First-principles data

At the r2SCAN+rVV10 level, a surface O atom (bonded to Ru, and to Si of the adsorbate; 0.8 Å above the adsorbate-free surface's top heavy atom) beside reacted SiH3(NEt2) (split into C4H11NSi (on O and Ru) and 2 × H (on Ru)) on Ru(0001) surface with a 1/4 ML p(2×2) oxygen adlayer in hcp hollow sites (coverage 0.99 per nm²) (remark: other products may be lower) shows an O–Ru bond length of 2.02 angstrom and an O–Si(ads) bond length of 1.63 angstrom.